the gas-phase ligand exchange WCl5 + SiH3N(CH3)2 → W(N(CH3)2)Cl4 + SiH3Cl by ωB97M-V//ωB97X-D3(BJ) => Eckart tunneling factor at the highest transition state (100 °C) 1, Eckart tunneling factor at the highest transition state (200 °C) 1, Eckart tunneling factor at the highest transition state (300 °C) 1, Eckart tunneling factor at the highest transition state (400 °C) 1
elementary step CH2OH* + * → CHOH* + H* on Ru(0001) by harmonic transition-state theory on optB88-vdW//rev-vdW-DF2 (remark: the same calculation in rev-vdW-DF2 missed its lab check on barriers) => log10 of the forward rate constant in s⁻¹ (200 °C) 10.7, log10 of the forward rate constant in s⁻¹ (300 °C) 11.1, log10 of the forward rate constant in s⁻¹ (400 °C) 11.4, log10 of the backward rate constant in s⁻¹ (300 °C, per site at unit coverages) 8.3
a-InGaZnO4 (low density, 4.75 g/cc), 24 In atoms, non-defective cell, melt-quench realization 7 by r2SCAN (remark: not checked against measurements; a learned potential made the glass) => standard deviation over atoms of the initial-state In 1s shift 0.30 eV, lowest initial-state In 1s binding-energy shift (relative to their mean) -0.83 eV, highest initial-state In 1s binding-energy shift (relative to their mean) 0.52 eV
gaseous ZrCl2(NH2)⁻, singlet, anion of: amidodichlorozirconium by B2GP-PLYP-D3(BJ)//ωB97X-D3(BJ) => electronic energy of the triplet relative to the singlet 0.35 eV
non-crystalline In-Zn oxide of metal composition In:Zn = 1:3, Zn atom (bonded to 4 O; 2.63 Å from the defect) at an O vacancy (charge 0; the missing O was bonded to 2 In and 2 Zn; nearest metals In at 1.7 Å, Zn at 2.3 Å, In at 2.5 Å, Zn at 2.6 Å and Zn at 3.1 Å) by r2SCAN (remark: not checked against measurements; a learned potential made the glass; it may ionize in a larger cell; includes a lasting rearrangement of the glass; with the core hole its sign may differ) => initial-state Zn 1s binding-energy shift (relative to its element's mean in the defect-free film) -0.18 eV, initial-state Zn 1s binding-energy shift (relative to the same atom without the defect) 0.07 eV
Sc3MgRu2 (P4/mmm) by LAK (remark: not checked against measurements) => ballistic conductance per area (across the (001) plane) 0.516 ×10¹⁵ S/m², ballistic conductance per area (across the (100) plane) 0.522 ×10¹⁵ S/m², ballistic conductance per area (across the (110) plane) 0.591 ×10¹⁵ S/m², ballistic conductance per area (across the (101) plane) 0.560 ×10¹⁵ S/m², ballistic conductance per area (across the (111) plane) 0.602 ×10¹⁵ S/m², ballistic conductance per area (mean over all planes) 0.589 ×10¹⁵ S/m²
NaCl-type Al0.75Sc0.25N with In substituting 12.5% of the cations, relaxed lattice parameters and positions (zero stress), one Al30Sc12In6N48 SQS, no configurational averaging by LDA (remark: not checked against measurements) => lattice constant a 4.222 Å
amorphous 1:3:6 indium-gallium-zinc oxide, O atom (bonded to 1 Ga and 3 Zn; 2.99 Å from the defect) at an O vacancy (charge 0; the missing O was bonded to 1 Ga and 3 Zn; nearest metals Ga at 1.6 Å, Zn at 1.6 Å, Zn at 1.9 Å, Zn at 2.5 Å and Zn at 3.3 Å) by r2SCAN (remark: not checked against measurements; a learned potential made the glass; with the core hole its sign may differ) => initial-state O 1s binding-energy shift (relative to its element's mean in the defect-free film) 0.00 eV, initial-state O 1s binding-energy shift (relative to the same atom without the defect) 0.01 eV
wurtzite AlN with Mg on 4.17% of the cation sites and V on 2.08% of the cation sites, stress-free, one quasi-random Al45Mg2VN48 cell by HSE06 => longitudinal sound speed along c at open circuit 10.82 km/s
HfO2 (Pca21), N on O's site next to Ti on Hf's site, in its lowest form at each charge by DD-r2SCAN (remark: not checked against measurements) => relaxation volume (charge +1, Fermi level at the valence band top) -1.3 Å³, relaxation volume (charge +1, Fermi level at the conduction band bottom) 0.5 Å³, slope of the formation energy with tensile biaxial strain in the (001) plane (charge +1, Fermi level at the valence band top) 75 meV/%, slope of the formation energy with tensile strain under uniaxial stress along [100] (charge +1, Fermi level at the valence band top) 53 meV/%
Ir(211) with adsorbed SiHOC(CH3)(CHC(CH3)(O)) by rev-vdW-DF2 => net Bader charge on the adsorbate 0.58 e, work function change on adsorption (one adsorbate per 1.09 nm²) -0.98 eV, highest harmonic wavenumber of the adsorbate 3061 cm-1
the gas-phase ion-pair formation e⁻ + GeHMe2Cl → GeHMe2⁺ + Cl⁻ + e⁻ by r2SCAN-D4//ωB97X-D3(BJ) (remark: not checked against measurements) => thermochemical threshold energy at 0 K 7.60 eV
*SiH3CH3 → *CH3 + *SiH3 on the Si-terminated (112) facet of tetragonal-phase MoSi2 by r2SCAN+rVV10//rev-vdW-DF2 (remark: not checked against measurements) => reaction energy (each species adsorbed separately) -1.25 eV
lanthanum- and titanium-doped Pca2_1 HfO2 with the two dopants on 12.5% and 6.25% of the cation sites respectively and 3.12% of the O sites vacant for charge compensation, stress-free, one Hf26La4Ti2O62 SQS, monodomain, 1 = long axis, 3 = polarization direction with fluorite as the nonpolar reference by r2SCAN (remark: not checked against measurements; the polar phase is strongly distorted; uncertain, as one strain is very soft; functionals disagree widely) => piezoelectric constant d33 -2.6 pm/V
initially unpassivated, dimerized germanium (100) in the buckled p(2×2) structure, after taking up 6.3 HF per nm² by adsorption, reaction HF(g) → HF(surface, split or whole), 1.28 nm² slab cell by HSE06//r2SCAN+rVV10 (remark: r2SCAN+rVV10 missed its lab check on metals; a rebuilt layer, which a real surface needn't reach) => mean reaction energy (from zero up to this coverage) -0.94 eV, mean reaction energy (from 4.7 per nm² up to this coverage) -0.41 eV
CH2CCHC adsorbed on Ni/Si-terminated NiSi(010) (axes b < a < c) by rev-vdW-DF2 (remark: this method missed its lab check) => formation energy (against CH4(g) and H2(g)) 4.19 eV